OH-terminated amorphous HfO2 (6.7 OH nm⁻²), surface Hf atom (bonded to 6 O, and to N of the adsorbate; 3.2 Å below the adsorbate-free surface's top heavy atom) beside intact adsorbed NEt3, adsorbate coverage of 0.84 per nm² by HSE06 ΔSCF on r2SCAN+rVV10 geometries (remark: its lab check passed, but had no case like this; one small patch, and a learned potential made the glass; its calibration, in a metal, may not carry over; less sure for a transition metal in a compound) → Hf 4f7/2 XPS binding energy referred to the vacuum level of the surface before adsorption and calibrated to a single measured peak 20.79 eV